crystal; space group; system; method; remark; result; experiment
Zr4SSe5Te2; #6; -; GGA-PBE; -; near-Fermi-level density of states (DOS, window half-width ≈ 0.4 eV) 0.450 states/eV per atom; -
PdCoOS; #160; +1% (11-20) biaxial strain; GGA-PBE; -; cell volume per atom 13.4 Å³ per atom; -
Sb2Se3; #62; -; SevenNet-l3i5+D3(BJ) (machine-learned potential); -; ΔHf -0.28 eV atom⁻¹; formation enthalpy = -127.7 kJ/mol (298 K)
Ba2OsAlO6; #225; -; r²SCAN; not the ground state; ΔHf -2.54 eV atom⁻¹; -